Computed values

Within WC, tetragonal Cd2GeTe4 (I-4) is found to have a hole mass (harmonic mean over directions) of 0.169 m_e.
Mg2Zn2S2SeTe (Pm) was studied in r²SCAN, where its hole mass (harmonic mean over directions) equals 0.427 m_e, its highest zone-centre vibration of the computed cell equals 350.8 cm⁻¹ and its energy of mixing from Zn4S2SeTe and Mg4S2SeTe in the Pm structure equals -2.665 meV/atom.
Within GGA-PBEsol, Zn7S4Se3 (R3m) is found to have a hole mass (harmonic mean over directions) of 0.369 m_e, a shear modulus (Hill average) of 31.55 GPa, a Young's modulus (Hill average) of 82.59 GPa, an elastic constant C11 of 116.9 GPa and an elastic constant C12 of 54.53 GPa.
Within GGA-PBEsol, FrCsAgGaCl6 (F-43m) (remark: doubtful) is found to have a hole mass (harmonic mean over directions) of 0.659 m_e.
monoclinic K4SSe (C2/m) was studied in r2SCAN+rVV10 (remark: doubtful), where its hole mass (harmonic mean over directions) equals 1.053 m_e.
Within GGA-PBEsol, rhombohedral Cs3Li3As2 (R-3m) (remark: doubtful) is found to have a hole mass (harmonic mean over directions) of 1.800 m_e.
Within SCAN, half-Heusler TiIrAs is found to have a hole mass (harmonic mean over directions) of 0.373 m_e.
cubic Na3SeO4F (P-43m) was studied in WC (remark: doubtful), where its hole mass (harmonic mean over directions) equals 4.742 m_e.
tetragonal MgHgSn2P4 (I-4) was studied in MGGAC, where its hole mass (harmonic mean over directions) equals 0.368 m_e.
Within LDA, orthorhombic PbCd4Se5 (Imm2) is found to have a hole mass (harmonic mean over directions) of 2.224 m_e.
tetragonal LiZn2GaSe4 (I-42m) was studied in r²SCAN, where its hole mass (harmonic mean over directions) equals 0.416 m_e.
hexagonal NaSnAs (P63mc) was studied in mTASK, where its hole mass (harmonic mean over directions) equals 0.455 m_e.